At the r²SCAN level, tetragonal BaMg2Ru2O7 in I4/mmm, no. 139 shows an average Bader charge of Ba of 1.60 e, an average Bader charge of Mg of 1.75 e, an average Bader charge of Ru of 1.81 e and an average Bader charge of O of -1.25 e.

At the r²SCAN+rVV10 level, cubic YbTe in Fm-3m, no. 225 shows an average Bader charge of Yb of 1.44 e and an average Bader charge of Te of -1.44 e.

At the r²SCAN+U level, RbLuFeO3 in Cmcm shows an average Bader charge of Rb of 0.85 e, an average Bader charge of Lu of 2.12 e, an average Bader charge of Fe of 1.25 e and an average Bader charge of O of -1.41 e.

At the r²SCAN level, tetragonal LaPdCuAs2 in I-4m2, no. 119 shows an average Bader charge of La of 1.59 e, an average Bader charge of Pd of -0.39 e, an average Bader charge of Cu of 0.18 e and an average Bader charge of As of -0.69 e.

According to r²SCAN, rhombohedral CoPdGe4 in R-3m, no. 166 has an average Bader charge of Co of -0.28 e, an average Bader charge of Pd of -0.55 e and an average Bader charge of Ge of 0.21 e.

At the r²SCAN+rVV10 level, tetragonal CuN3 in I4_1/amd, no. 141 shows an average Bader charge of Cu of 0.83 e and an average Bader charge of N of -0.28 e.

At the r²SCAN level, hexagonal Cr3Al9Si in P6_3/mmc, no. 194 shows an average Bader charge of Cr of -1.60 e, an average Bader charge of Al of 0.72 e and an average Bader charge of Si of -1.72 e.

According to r²SCAN, hexagonal VCrIr6 in P-6m2, no. 187 has an average Bader charge of V of 1.39 e, an average Bader charge of Cr of 1.13 e and an average Bader charge of Ir of -0.42 e.

At the r²SCAN level, orthorhombic BaMg4Zn2 in Cmmm, no. 65 shows an average Bader charge of Ba of 1.16 e, an average Bader charge of Mg of 0.62 e and an average Bader charge of Zn of -1.81 e.

According to r²SCAN+rVV10, Rb3Sc2UTe6 in C2/m has an average Bader charge of Rb of 0.77 e, an average Bader charge of Sc of 1.72 e, an average Bader charge of U of 1.72 e and an average Bader charge of Te of -1.25 e.

At the r²SCAN level, hexagonal Ta2V3Si in P6_3/mmc, no. 194 shows an average Bader charge of Ta of 0.42 e, an average Bader charge of V of 0.17 e and an average Bader charge of Si of -1.36 e.

At the r²SCAN level, La5In4Sn in P4/mmm shows an average Bader charge of La of 1.20 e, an average Bader charge of In of -1.15 e and an average Bader charge of Sn of -1.41 e.

According to r²SCAN+rVV10, tetragonal Rb4OBr2 in I4/mmm, no. 139 has an average Bader charge of Rb of 0.80 e, an average Bader charge of O of -1.51 e and an average Bader charge of Br of -0.85 e.

According to r²SCAN, orthorhombic Ba3Ga3Si2 in Cmcm, no. 63 has an average Bader charge of Ba of 1.16 e, an average Bader charge of Ga of -0.50 e and an average Bader charge of Si of -1.00 e.

According to r²SCAN, cubic CsPaO3 in Pm-3m, no. 221 has an average Bader charge of Cs of 0.82 e, an average Bader charge of Pa of 2.95 e and an average Bader charge of O of -1.26 e.

According to r²SCAN, Sr2FeGeN in P21/m has an average Bader charge of Sr of 1.42 e, an average Bader charge of Fe of 0.22 e, an average Bader charge of Ge of -1.40 e and an average Bader charge of N of -1.65 e.